DFT results

When N substituting for O (next to 2 Nb and 1 Ta) in TaNbO5 (space group Pmn21) (1 in 20) is calculated with PW91, the net spin moment of the cell is 1 μB and the largest spin moment on one atom is 0.599 μB.
When a Cd-on-In substitution in a sheet of InGaSSe (substitution level 1/9) is calculated with PBE (remark: doubtful: the moment doesn't fit the electron count, so bands are partly filled on this k-mesh), the net spin moment of the cell is 0.596 μB and the largest spin moment on one atom is 0.070 μB.